Compound & Symmetry & System & Functional & Remark & Result \\
\hline
MgO & Fm-3m & vacancy of O, charge 0, atom: Mg with 5 O at 2.09 to 2.11 Å, 2.1 Å from the defect & r2SCAN ΔSCF & such values missed their lab check, which had only other elements; the frozen core may make Mg's shifts 10 to 20% too large & core-level Mg 2p binding-energy shift (relative to the perfect crystal) -0.38 eV; initial-state part of the Mg 2p shift (relative to the perfect crystal) 0.01 eV; final-state (screening) part of the Mg 2p shift (relative to the perfect crystal) -0.39 eV \\
alpha-quartz SiO2 & P3221 & Mg on Si's site next to Sn on Si's site, charge -2, atom: Mg with 4 O at 1.87 to 1.93 Å, part of the defect & HSE06 ΔSCF on r2SCAN geometries & such values missed their lab check, which had only other elements; the frozen core may make Mg's shifts 10 to 20% too large & core-level Mg 2p binding-energy shift (relative to Mg on Si's site at charge -2) 0.17 eV \\
GaN & - & Mg$_{Ga}$-O$_{N}$ pair, charge 0, atom: Mg with 3 N at 2.01 to 2.03 Å and 1 O at 2.05 Å, part of the defect & PBEsol ΔSCF on r2SCAN geometries & such values missed their lab check, which had only other elements; the frozen core may make Mg's shifts 10 to 20% too large & core-level Mg 2p binding-energy shift (relative to Mg on Ga's site at charge -1) 0.92 eV \\
InGaZnO$_4$ & P2/m & Mg$_{Zn}$-O$_{i}$ pair, Ga and Zn ordered in rows, charge -2, atom: Mg with 6 O at 2.00 to 2.22 Å, part of the defect & r2SCAN ΔSCF & such values missed their lab check, which had only other elements; the frozen core may make Mg's shifts 10 to 20% too large & core-level Mg 2p binding-energy shift (relative to Mg on Zn's site at charge 0) -0.83 eV; initial-state part of the Mg 2p shift (relative to Mg on Zn's site at charge 0) -0.82 eV; final-state (screening) part of the Mg 2p shift (relative to Mg on Zn's site at charge 0) -0.01 eV \\
monoclinic HfO2 & P21/c & Mg on Hf's site, charge 0, atom: Mg with 7 O at 2.03 to 2.33 Å, part of the defect & PBEsol ΔSCF on r2SCAN geometries & such values missed their lab check, which had only other elements; the frozen core may make Mg's shifts 10 to 20% too large & core-level Mg 2p binding-energy shift (relative to Mg on Hf's site at charge -2) 0.56 eV \\
wurtzite ZnO & P63mc & Mg on Zn's site next to a vacancy of Zn, charge -2, atom: Mg with 4 O at 1.88 to 2.00 Å, part of the defect & PBEsol ΔSCF on r2SCAN geometries & such values missed their lab check, which had only other elements; the frozen core may make Mg's shifts 10 to 20% too large & core-level Mg 2p binding-energy shift (relative to Mg on Zn's site at charge 0) -0.96 eV \\
4H-SiC & P6$_3$mc & Mg$_{Si}$-C$_{i}$ pair, 4H polytype, charge 0, on the Si site with 4 C at 1.88 to 1.89 Å and the C site with 4 Si at 1.88 to 1.90 Å, atom: Mg with 5 C at 2.03 to 2.26 Å, part of the defect & HSE06 ΔSCF on r2SCAN geometries & such values missed their lab check, which had only other elements; the frozen core may make Mg's shifts 10 to 20% too large & core-level Mg 2p binding-energy shift (relative to Mg on Si's site at charge -2) 1.41 eV \\
corundum (Al$_2$O$_3$) & - & Mg$_{Al}$-H$_{i}$ pair, charge 0, atom: Mg with 6 O at 1.87 to 2.22 Å and 1 H at 1.97 Å, part of the defect & r2SCAN ΔSCF & such values missed their lab check, which had only other elements; the frozen core may make Mg's shifts 10 to 20% too large & core-level Mg 2p binding-energy shift (relative to Mg on Al's site at charge -1) 0.78 eV; initial-state part of the Mg 2p shift (relative to Mg on Al's site at charge -1) 0.79 eV; final-state (screening) part of the Mg 2p shift (relative to Mg on Al's site at charge -1) -0.01 eV \\